DFT results

Formula	Case	Functional	Remark	²⁹Si A-tensor principal component of least magnitude [MHz]	²⁹Si hyperfine parameter A_2 (principal values ordered by magnitude) [MHz]	Silicon-29 hyperfine interaction along the principal axis of strongest coupling [MHz]
4H-SiC	pair made of Ge substituting for Si and Be substituting for Si, 4H polytype, charge -1, spin 1/2, on the hexagonal site of Si and the hexagonal site of Si, about C1 symmetry, nucleus: Si with 4 C at 1.85 to 1.90 Å, 1.85 Å from the atom with the most spin, mean of 2 alike	HSE06	the isotropic part lacks core polarization	24.3	24.6	26.2